First-principles data

DD-RSH-CAM run on Al2MgO4 spinel, substitutional Na impurity at the Al site finished: distance from the Na atom to its nearest neighbour, O (charge +2) = 2.09 Å, displacement of the Na atom from the lattice site (charge +2) = 0.00 Å, distance from the Na atom to its nearest neighbour, O (charge 0) = 2.15 Å, displacement of the Na atom from the lattice site (charge 0) = 0.00 Å, distance from the Na atom to its nearest neighbour, O (charge -1) = 2.14 Å, displacement of the Na atom from the lattice site (charge -1) = 0.06 Å
DD-RSH-CAM run on zircon-type HfO4Si, Na in an interstitial position finished: distance from the Na atom to its nearest neighbour, O (charge +1) = 1.98 Å
r2SCAN run on wurtzite BeO, Na in an interstitial position (remark: this charge state isn't settled) finished: distance from the Na atom to its nearest neighbour, O (charge -1) = 1.91 Å
HSE06 run on O2Zr (#137), substitutional Na impurity at the Zr site (remark: this charge state isn't settled) finished: distance from the Na atom to its nearest neighbour, O (charge -3) = 2.27 Å, displacement of the Na atom from the lattice site (charge -3) = 0.01 Å
r2SCAN run on Si2ON2 (Cmc21), interstitial Na (remark: this charge state isn't settled) finished: distance from the Na atom to its nearest neighbour, O (charge -1) = 2.13 Å, distance from the Na atom to its nearest neighbour, O (charge -2) = 2.33 Å
r2SCAN run on YAG (Al5O12Y3), Na in an interstitial position (remark: this charge state isn't settled) finished: distance from the Na atom to its nearest neighbour, O (charge 0) = 1.99 Å
HSE06 run on ferroelectric LiO3Ta (#161), substitutional Na impurity at the Li site (remark: this charge state isn't settled) finished: distance from the Na atom to its nearest neighbour, O (charge +4) = 2.13 Å, displacement of the Na atom from the lattice site (charge +4) = 1.14 Å, distance from the Na atom to its nearest neighbour, O (charge +3) = 2.12 Å, displacement of the Na atom from the lattice site (charge +3) = 0.89 Å, distance from the Na atom to its nearest neighbour, O (charge 0) = 2.16 Å, displacement of the Na atom from the lattice site (charge 0) = 0.13 Å
HSE06 run on HfO4Zr (#4), Na in an interstitial position, ordered alloy (remark: this charge state isn't settled) finished: distance from the Na atom to its nearest neighbour, O (charge -1) = 2.03 Å
r2SCAN run on Pb2ZrTiO6 (R3m), Na on Zr's site (remark: this charge state isn't settled) finished: distance from the Na atom to its nearest neighbour, O (charge -1) = 2.14 Å, displacement of the Na atom from the lattice site (charge -1) = 0.15 Å, distance from the Na atom to its nearest neighbour, O (charge -2) = 2.17 Å, displacement of the Na atom from the lattice site (charge -2) = 0.10 Å, distance from the Na atom to its nearest neighbour, O (charge -3) = 2.16 Å, displacement of the Na atom from the lattice site (charge -3) = 0.13 Å
r2SCAN run on O3PbZr (#55), substitutional Na impurity at the Zr site (remark: this charge state isn't settled) finished: distance from the Na atom to its nearest neighbour, O (charge -1) = 2.25 Å, displacement of the Na atom from the lattice site (charge -1) = 0.16 Å, distance from the Na atom to its nearest neighbour, O (charge -3) = 2.21 Å, displacement of the Na atom from the lattice site (charge -3) = 0.10 Å
HSE06 run on HfO2 (P42/nmc), interstitial Na (remark: this charge state isn't settled) finished: distance from the Na atom to its nearest neighbour, O (charge -1) = 2.12 Å
DD-RSH-CAM run on GaInO4Zn (#160), substitutional Na impurity at the In site finished: distance from the Na atom to its nearest neighbour, O (charge 0) = 2.20 Å, displacement of the Na atom from the lattice site (charge 0) = 0.28 Å, distance from the Na atom to its nearest neighbour, O (charge -1) = 2.26 Å, displacement of the Na atom from the lattice site (charge -1) = 0.11 Å, distance from the Na atom to its nearest neighbour, O (charge -2) = 2.36 Å, displacement of the Na atom from the lattice site (charge -2) = 0.01 Å